Calculated properties

[rev-vdW-DF2] N(CH3)2(ads) on Si-terminated t-MoSi2(112) with preadsorbed Si (14.5 nm⁻²), simulation cell of 1.65 nm² in the surface plane (remark: this method missed its lab check on clean surfaces; the surface itself rearranges; the search may have missed a lower arrangement of the layer; the clean surface's cell may differ in width): adsorption energy penalty vs. the clean surface (positive = weaker binding) = -0.01 eV